NbAl3 in I4/mmm, D022 structure, in uniaxial strain normal to (001), lateral lattice held / r²SCAN / interatomic distance of the most elongated Nb-Al neighbor pair at 0% strain in tension 2.875 Å / interatomic distance of the most elongated Nb-Al neighbor pair at 1.2% strain in tension 2.894 Å / interatomic distance of the most elongated Nb-Al neighbor pair at 3% strain in tension 2.923 Å / interatomic distance of the most elongated Nb-Al neighbor pair at 6% strain in tension 2.972 Å / interatomic distance of the most elongated Nb-Al neighbor pair at 9% strain in tension 3.021 Å / interatomic distance of the most elongated Nb-Al neighbor pair at 12% strain in tension 3.071 Å